formula, space group, case, measured, functional, remark, result
Li1 P4 Ru6(10-10) slab, P-6m2, -, -, r²SCAN, -, surface energy 2.07 J/m2
InSbTe2, R3m, (0001) surface, -, r2SCAN+rVV10, -, surface energy 0.26 J/m2
NiSb2O4, P42/mbc, (210) surface, -, r2SCAN+U, -, surface energy 0.50 J/m2
Li2ZrN2, P-3m1, -, -, rev-vdW-DF2, -, heat of formation -1.28 eV/atom
gamma-Nb4N3, I4/mmm, -, NbN0.75 (alloy): resistivity 109 μΩ cm (300 K), "phonons alone in r2SCAN, at 300 K", -, "electronic mean free path ℓ at T = 300 K from r²SCAN, with any spin–orbit coupling correction included 3.4 nm; phonon contribution to the electrical resistivity at 300 K 35.86 μΩ-cm"
Sc7Ir2S2, Imm2, -, -, r²SCAN, -, width of the hyperbolic energy window 0.00 eV; chroma C* 9; L* colour parameter 70.2; red–green coordinate a* 4; colour coordinate b* 8; lowest plasma energy Ep over electric-field directions 0.79 eV
B1 Si3 Ti5, P63/mcm, -, -, "r2SCAN, for the best-conducting or the mean polarisation", above a zero of ε1 at 1.21 eV that is too damped to count, energy of the lowest-lying plasmon mode for the most conducting or the mean polarization 18.37 eV
SrIn2Se4, Fddd, -, -, r2SCAN+rVV10, -, LTC in the direction of easiest heat flow at 300 K from the phonon Boltzmann equation at the r2SCAN level 1.71 W/m·K
B1 Li1 S3, Pnma, -, -, r2SCAN+rVV10, -, net magnetic moment μ 0.00 μB/atom
Ho2Pd6Be, Fm-3m, -, -, r²SCAN, -, bulk modulus B 144 GPa
Ca1 F6 Ge1, R-3, -, -, "PBEsol, with HSE06's band energies", -, "percentage of hole resistivity due to acoustic phonon scattering (rounded to the nearest 5%) 20 %; hole transport lifetime τtr 1 fs; c-axis hole mobility (tetragonal, trigonal or hexagonal crystal) 0.0 cm²/(V s); full-matrix-element hole mobility along the axis where it is largest 0.0 cm²/(V s); magnitude of the Seebeck coefficient at a hole concentration of 10¹⁸ cm⁻³ in that model 880 μV K⁻¹; m*_DOS,h (HSE06 bands) 37.97 m₀"
Zr3Ni4Ge4, Immm, -, -, r²SCAN, -, crystal density 8.06 g cm⁻³; signed distance to the hull of all other phases (positive above) -11 meV atom⁻¹; cohesive energy (E_coh) 5.41 eV/atom; density of states at the Fermi level 0.28 per eV per atom
Al7 Ni3, Im-3m, -, -, "r2SCAN, with independent particles", -, "k (film, λ = 193 nm) 2.31; optical constant n of the film at a wavelength of 193 nm 0.89; thickness for OD 3 at 193 nm 49 nm"
RbLaSe4, P4/nbm, (001) surface, -, r²SCAN, may be polar, surface energy 0.73 J/m2
As4 Ga2 Sr3, C2/c, "gap: own, wavelength: 1550, thickness: 500", -, r2SCAN with independent particles and r2SCANh's gap, -, polarization-dependent absorption edge shift 0.56 eV; absorption coefficient at 1550 nm 0.00 per μm; theoretical maximum solar cell efficiency for a film 500 nm thick 20.6 %; ion-clamped dielectric constant within the independent-particle approximation (IPA) 8.82
Ce5 O12 Ti2, C2/m, -, -, Boltzmann equation in r2SCAN, -, "Wigner coherence term as a fraction of the total lattice thermal conductivity at 300 K (r2SCAN, Boltzmann transport) 11.46 %; mean relative phonon linewidth at 300 K (r2SCAN) 3.8 %"
Ag2 Ga1 Se4 Tl1, I-4, -, -, r2SCAN+rVV10, -, heat of formation -0.36 eV/atom
Fe1 Mn2 O6 Ta1, R3, -, -, r2SCAN+U, without LO-TO splitting, highest optical phonon frequency at Γ 780 cm⁻¹
Ag3 Sm1 Te3, R-3, -, -, r2SCAN+rVV10, -, V/N 27.5 A^3/atom
W5N6, P63/mcm, -, -, r²SCAN, -, net magnetic moment μ 0.00 μB/atom
Ti1 W1, Fd-3m, -, -, r²SCAN, -, heat of formation -0.02 eV/atom
Al4 Fe3 Mn2, P-3m1, -, -, GGA-PBEsol, -, bulk modulus B 166 GPa
RhBi2, P21/c, -, -, r2SCAN+rVV10, -, net magnetic moment μ 0.00 μB/atom
Ba2 Bi3(010) slab, Immm, -, -, r2SCAN+rVV10, -, electron work function 3.67 eV
Ag2 Hg1 Se1 Si1 Te3, P1, -, -, r2SCAN+rVV10, -, modulus of rigidity 13 GPa; tensile modulus 34 GPa
beta-Zr2N2S, -, -, -, strained cells' stresses (r2SCAN+rVV10), -, input longitudinal modulus for the AMSET calculation 281 GPa
In2 K2 Te3, C2/m, -, -, r2SCAN+rVV10, -, crystal density 4.40 g cm⁻³; signed distance to the hull of all other phases (positive above) -21 meV atom⁻¹; cohesive energy (E_coh) 2.97 eV/atom
Dy3Ga5O12, Ia-3d, (110) surface, -, r²SCAN, 4f levels left out, ionization potential (IP) 6.05 eV
SrYAgS3, C2/m, -, -, r2SCAN+rVV10, -, net magnetic moment μ 0.00 μB/atom
Au3 Nb1(001) slab, I4/mmm, -, -, r2SCAN+rVV10, -, electron work function 4.88 eV
Sc5O7, C2/m, (20-3) surface, -, r²SCAN, -, electron work function 3.39 eV
Cu2MoO5, C2/m, -, -, "r2SCAN with independent particles and HSE06's gap, where absorption reaches 1 per μm", "by direct transitions alone, 0.11 eV above the indirect gap", photon energy at which the absorption coefficient reaches 1 μm⁻¹ 3.23 eV